Calculated properties

DFT-PBEsol gives a neutral tin monovacancy (8-fold site) in AuLa2Pt4Sn3 [P-4m2, no. 115] (30 atoms per supercell) an average outward displacement of the defect's nearest neighbors of 0.003 Å and a largest host-atom relaxation distance of 0.150 Å.
MS1 gives an isolated sheet of Br2NbSe2 [C2/m, no. 12] (N = 2 layers) an E_vac − E_CBM of 3.95 eV.
DFT (LDA) gives SrMoF6 [C2] a largest local spin magnetic moment μ_spin of 1.047 Bohr magnetons.
DFT-PBEsol gives orthorhombic perovskite MgO3Ti a theoretical band gap Eg of 2.44 eV. As measured, MgO3Ti (geikielite, R-3) has a band gap of 3.7 eV.